Crystal; Method; Remark; Result
HCN* dissociation to CN* + H* at the (111) surface of copper; harmonic transition-state theory on RPBE//rev-vdW-DF2; the reactant is unbound in this method, so this means little; "decadic logarithm of the forward rate coefficient in s⁻¹ at 200 °C 3.4; decadic logarithm of the forward rate coefficient in s⁻¹ at 300 °C 5.0; decadic logarithm of the forward rate coefficient in s⁻¹ at 400 °C 6.2"
surface-bound SiClI3 on silicon-terminated CoSi2(111); optB88-vdW//rev-vdW-DF2; the same calculation in rev-vdW-DF2 missed its lab check; "adsorbate binding energy (negative = attractive) -0.83 eV; formation energy relative to HCl(g), SiH4(g), HI(g) and H2(g) -3.66 eV"